Simulation summary

Q: What does transition-state theory on HSE06-D3(BJ)//r2SCAN+rVV10 give for the etch step (*Si)SiF3 + *Ge-F → *Si + *Ge + SiF4(g) (SiF4 leaving, with a neighbour's F; once the site has reacted with 2 F2) on Si0.5Ge0.5(100)-(2×1), with one F on each dimer atom (at a site where one Si atom starts bonded to F at 1.56, F at 1.59, F at 1.60, Si at 2.34 Å, 1.22 nm² cell) (remark: r2SCAN+rVV10 missed its lab check on barriers; one random arrangement of the alloy)?
A: The log10(k/s⁻¹) for barrier crossing at 25 °C is 0.2, the log10(k/s⁻¹) for barrier crossing at 250 °C is 5.7 and the log10(k/s⁻¹) for barrier crossing at 600 °C is 8.7.

Q: What does transition-state theory on rev-vdW-DF2//r2SCAN+rVV10 give for the etch step (*Si)2(*SiH)Si(OH) + H2O(g) + H2O(g) → (*Si)2Si(OH)2 + *SiH2 + H2O(g) (H2O breaking the Si-Si dimer bond, with a second H2O as the proton's relay) on Si(100)-(2×1):H with one H on each dimer atom (1.18 nm² surface cell) (remark: r2SCAN+rVV10 missed its lab check on barriers)?
A: The log10 of the unimolecular rate constant in s⁻¹ at 25 °C, adsorbed state to transition state is -8.4, the log10 of the unimolecular rate constant in s⁻¹ at 250 °C, adsorbed state to transition state is -0.1 and the log10 of the unimolecular rate constant in s⁻¹ at 600 °C, adsorbed state to transition state is 4.3.

Task: estimate the transition-state theory on RPBE//r2SCAN+rVV10 result for the reaction H* + H* → H2(g) (recombinative desorption) at neighbouring atoms of two dimers in one row (Si-H and Si-H) on H-covered Si(001)-2×1, with one C atom as the first atom's partner in its dimer (2.36 nm² cell) (remark: r2SCAN+rVV10 missed its lab check on barriers).
Answer: log10(k/s⁻¹) at 400 °C -1.8, log10(k/s⁻¹) at 600 °C 1.9, log10(k/s⁻¹) at 800 °C 4.2 and log10(k/s⁻¹) at 1000 °C 5.8

Q: What does transition-state theory on RPBE//r2SCAN+rVV10 give for the reaction O-H* + O-HfBr3* → (O)2HfBr2* + HBr (later ligand exchange; following O-H* + HfBr4 → O-HfBr3* + HBr; the grafted Hf is bonded to one O and one OH of the surface) on a-SiO₂ surface, OH coverage 4.1 nm⁻² (1.45 nm² surface cell) (remark: r2SCAN+rVV10 missed its lab check on barriers; one patch of a glass that a learned potential made; the products lie above the transition state)?
A: The log10(k/s⁻¹) at 100 °C is 4.2, the log10(k/s⁻¹) at 200 °C is 6.1, the log10(k/s⁻¹) at 300 °C is 7.4 and the log10(k/s⁻¹) at 400 °C is 8.2.